We ran MACE-MPA-0 (machine-learned potential) on Y2MnV3Al4C2 (Fmmm) (remark: not the ground state) and found that its B_0 is 133 GPa.
We ran PET-MAD-S 1.6 (machine-learned potential) on tetragonal Rh₂CuAl₄ (P4/mmm) and found that its B_0 is 139 GPa.